DFT results

With transition-state theory on optB88-vdW//r2SCAN+rVV10, we obtain for (dimethylamino)trimethylsilane adsorbed on amorphous SiO2 with Si-bound CH3 groups at an areal density of 4.1 nm⁻² (A = 1.45 nm², P = 10 Pa) (remark: not checked against measurements; one patch of a glass that a learned potential made; the slab may have a lower form) a log10 of the equilibrium fractional coverage by the intact molecule at 250 °C, ignoring reactions of -5.7.